First-principles data

[GGA-PBEsol] AlGa3GeAs2Se (space group Cm): electron effective mass m* = 0.05 m₀
[r²SCAN] beryllium cadmium mercury selenide (BeCd2HgSe4) (space group Pmm2): electron effective mass m* = 0.11 m₀
[r²SCAN] magnesium cadmium zinc telluride (MgCd2Zn3Te6) (space group P3m1): electron effective mass m* = 0.12 m₀
[r2SCAN+SOC] NbIrPb (space group F-43m): electron effective mass m* = 0.27 m₀
[SOGGA] calcium lead bromide (CaPb2Br6) (space group R-3m): electron effective mass m* = 0.41 m₀
[HSE] Mg4Al3GaAs4O4 (space group P1): electron effective mass m* = 0.22 m₀
[GGA-PBEsol] Bi2VSbO8 (space group I-4) (remark: doubtful: two programs disagree under PBEsol): electron effective mass m* = 2.76 m₀
[GGA-PBEsol] K3MgCdBiO6 (space group C2): electron effective mass m* = 0.40 m₀